DFT results

Crystal  Symmetry  Method  Remark  Electronic thermal conductivity from the Wiedemann–Franz law at 300 K [W/mK]  K/μ  Longitudinal sound velocity [km/s]  v_t [km/s]  Average sound velocity [km/s]  Debye temperature [K]  Minimal lattice thermal conductivity (k_min) [W/mK]
SrMg2InGe  I4mm, no. 107  r2SCAN  metallic, and in good metals electrons carry most of the heat  44  1.31  4.64  2.86  3.15  319  0.66
Sc2SbSe  Pmmn, no. 59  r2SCAN  metallic, and in good metals electrons carry most of the heat  30  1.57  5.19  3.04  3.38  351  0.77
BaMg2AgGe  I4mm, no. 107  r2SCAN  metallic, and in good metals electrons carry most of the heat  32  1.72  4.10  2.35  2.61  264  0.56
Y6Mg23Ga  Fm-3m, no. 225  r2SCAN  metallic, and in good metals electrons carry most of the heat  15  1.68  5.46  3.14  3.49  358  0.78